Computed values

| compound | case | functional | remark | calculated harmonic O-H stretch frequency [cm^-1] | length of the O–H bond [Å] | Q_B(H) [e] |
|---|---|---|---|---|---|---|
| interstitial H in a-InGaZnO4 at a reduced density of 4.75 g/cm³ | charge -1, as a hydroxyl whose O is bonded to Zn at 2.00 Å, Ga at 2.17 Å, In at 2.17 Å, with the next O 1.93 Å from H | r²SCAN | a learned potential made the glass; this method's wavenumbers just missed their lab check | 3474 | 0.977 | 0.59 |